| Crystal | Symmetry | Case | Functional | Remark | Result |
|---|---|---|---|---|---|
| In3As2Sb | Cm, no. 8 | - | DFT-PBEsol | - | relative energy vs. the Cm ordering with 44% heteroatomic pairs 1.190 meV/atom |
| TaTi2C2Si | P-6m2, no. 187 | uniaxial strain ∥ [11-20]: -0.8% | LAK | - | electronic DOS in a window of about ±0.4 eV centered on the Fermi energy 0.350 states/eV per atom |
| ZnSc2GeO6 | I4/m, no. 87 | - | MACE-MPA-0 (machine-learned potential) | without LO-TO splitting | maximum zone-center phonon frequency (no LO-TO splitting) 857 1/cm |
| Nb3WO8 | C2/m, no. 12 | biaxial ε∥ = -1.5%, (001) plane | PET-OMat-S (machine-learned potential) | - | strain energy Es 3.679 meV/atom; mean in-plane normal stress in the tension-positive convention -3.160 GPa |